When ordered Ag2Te0.5Se0.5 [Amm2, no. 38] is calculated with DFT-r2SCAN, the formation energy is -0.09 eV/atom.